{"compound": "cubic La2Pt2O7", "space_group": "Fd-3m", "method": "LDA", "atomic volume [A^3/atom]": 12.8}